Formula & Case & Theory & Calculated E$_{gap}$ [eV] \\
\hline
C$_{3}$Si$_{2}$W & (010) slab, thickness: approx. 14 Å, indexing: ordered cell & HSE06 & 0.00 \\